Within HSE06-D3(BJ)//r2SCAN+rVV10, the reaction O-H* + O-Ta(OEt)4* → (O)2Ta(OEt)3* + EtOH (later ligand exchange; following O-H* + Ta(OEt)5 → O-Ta(OEt)4* + EtOH; the grafted Ta is bonded to one O and one OH of the surface) on OH-covered a-SiO2 with 4.1 OH sites per nm² (cell area 1.45 nm²) (remark: not checked against measurements; one patch of a glass that a learned potential made) is found to have an energy of reaction including desorption of the gaseous product of 0.66 eV, a reaction energy at the most stable site found, to the separated products of 0.59 eV, a reaction energy to the bound products, pre-desorption of -0.23 eV and a desorption energy E_des of the gaseous product of 0.89 eV. Within r2SCAN+rVV10//rev-vdW-DF2, AlH(CH3)2* → AlH(CH3)* + CH3* over NiAl(110) terminated by Al and Ni, CH2CHCH2 precoverage 3.2 nm⁻² (supercell area of 0.94 nm²) (remark: this method puts whole depositions too far uphill) is found to have a ΔE of reaction with adsorbates at infinite separation of 0.09 eV. The etch step (*Si)(*SiH)SiI2 + HI(g) → (*Si)SiI3 + *SiH2 (HI breaking the Si-Si chain bond; once the site has reacted with 1 HI) on Si(110), with one H on each top Si atom (1.25 nm² cell) was studied in r2SCAN+rVV10 (remark: not checked against measurements; other bonds change too), where its product energy minus the sum of the isolated reactant energies equals -1.80 eV. Within rev-vdW-DF2//r2SCAN+rVV10, the reaction O-H* + O-SiH2(NEt2)* → (O)2SiH2* + HNEt2 (later ligand exchange; following O-H* + SiH2(NEt2)2 → O-SiH2(NEt2)* + HNEt2; the grafted Si is bonded to one O of the surface) on monoclinic HfO2(001) bearing 7.6 bridging OH per nm² (hydroxylated) (cell area 1.06 nm²) (remark: not checked against measurements) is found to have an energy of reaction including desorption of the gaseous product of 0.14 eV, a reaction energy to the bound products, pre-desorption of -0.61 eV and a desorption energy E_des of the gaseous product of 0.74 eV. cyclo[CH2CH2CH2CHCH]* → cyclo[CH2CH2CHCHCH]* + H* on Al/Ru-terminated RuAl(110) was studied in RPBE//rev-vdW-DF2 (remark: not checked against measurements), where its ΔE of reaction with adsorbates at infinite separation equals -0.13 eV. Within r2SCAN+rVV10, the etch step F2(g) → F (on a further Ge and a further Si) + F (on the site's own Si), with the surface's Ge-Si parted (the first reaction of F2 near the Si-Ge dimer bond of (*GeH)(*Si)2SiH) on hydrogen-passivated Si0.5Ge0.5(100)-2×1 surface with a single H bonded to every dimer atom (at a site with one Si that starts bonded to H at 1.49, Si at 2.35, Si at 2.36 and Ge at 2.46 Å, 1.22 nm² cell) (remark: not checked against measurements; one random arrangement of the alloy) is found to have a product energy minus the sum of the isolated reactant energies of -5.92 eV. Within rev-vdW-DF2, the reaction Al(acac)* → Al* + acac* on Al-terminated Ni2Al3(10-11) (acac: acetylacetonate) (remark: this method puts whole depositions too far uphill) is found to have a ΔE of reaction with adsorbates at infinite separation of -0.33 eV. The reaction Si-H + HBr → Si-Br + H2 of one molecule with one Si-H bond in amorphous SiCN:H dielectric whose H atomic fraction is 21% (represented by Si46N32C26H28) (Si–H site (1.49 Å, chosen for a low product energy): attacked Si bonded to 1 H, 2 N, 1 C, leaving H to 1 Si) was studied in r2SCAN on r2SCAN+rVV10 geometries (remark: the same calculation in r2SCAN+rVV10 missed its lab check on reaction energies; the glass is a bond-switching model; this glass's gap and easiest reactions may be those of defects), where its overall reaction energy from the separated molecule and glass to the reacted glass and gaseous by-product (negative if exothermic) equals -0.91 eV. Within rev-vdW-DF2, the reaction Co(tmeda)Cl2* + SiCl3* → Co(tmeda)Cl* + SiCl4* on Co/Si-terminated CoSi2(110) (tmeda: tetramethylethylenediamine) (remark: this method puts whole depositions too far uphill) is found to have a ΔE of reaction with adsorbates at infinite separation of 0.34 eV. the surface reaction HCOOH_ads → COOH_ads + H_ads on Mo(321) with 2.7 × 10¹⁴ cm⁻² of preadsorbed CH2CHCH2 (supercell area of 1.11 nm²) was studied in optB88-vdW//rev-vdW-DF2 (remark: not checked against measurements), where its ΔE of reaction with adsorbates at infinite separation equals -0.53 eV. the surface reaction CHC(O)CHC(CH)O* + O* ⟶ CHC(O)CC(CH)O* + OH* on the Ir(100) slab was studied in optB88-vdW//rev-vdW-DF2 (remark: not checked against measurements), where its ΔE of reaction with adsorbates at infinite separation equals -0.45 eV. Within r2SCAN+rVV10, the reaction O-H* + O-Ti(NMe2)3* → (O)2Ti(NMe2)2* + HNMe2 (later ligand exchange; following O-H* + Ti(NMe2)4 → O-Ti(NMe2)3* + HNMe2; the grafted Ti is bonded to one O and one OH of the surface) on hydroxylated hexagonal La2O3(0001), with 10.0 OH per nm² (1.20 nm² cell) (remark: not checked against measurements) is found to have an E_rxn, adsorbed final state, no desorption of 0.06 eV. The etch step (*Ge)GeBr3 + H(g) → *Ge• + GeHBr3(g) (H• breaking the last Ge-Ge back bond) on mono-H-terminated Ge(111), one H per top-layer Ge (1.25 nm² supercell) was studied in HSE06-D3(BJ)//r2SCAN+rVV10 with a ωB97M-V cluster correction (remark: not checked against measurements), where its ΔE_rxn (separated reactants → separated products) equals -0.42 eV, its reaction energy from the separated reactants to the adsorbed products, before desorption equals -0.96 eV and its desorption energy (E_des) of the gas-phase product equals 0.55 eV. the reaction SiH3* → SiH2* + H* on Si-terminated IrSi(011) (axes b < a < c) precovered with 15.3 Si per nm² (1.57 nm² cell) was studied in rev-vdW-DF2 (remark: not checked against measurements; the surface itself rearranges; the layer is metastable), where its ΔE of reaction with adsorbates at infinite separation equals -0.65 eV. the elementary step HI* + F* ⟶ HF* + I* on F-precovered Ru(0001) at 11.8 F per nm² (supercell area of 1.02 nm²) was studied in rev-vdW-DF2 (remark: not checked against measurements; an adsorbed state may be short-lived), where its ΔE of reaction with adsorbates at infinite separation equals -2.02 eV. Within RPBE//r2SCAN+rVV10, the reaction Br* + H* → HBr(g) (recombinative desorption) at facing atoms of two dimer rows (Ge-Br and Sn-H) on otherwise clean Ge(001)-2×1 (2.56 nm² cell) (remark: not checked against measurements) is found to have an overall reaction energy, products separated of 0.78 eV, an E_rxn, adsorbed final state, no desorption of 0.77 eV and an E_des of the gaseous product of 0.01 eV.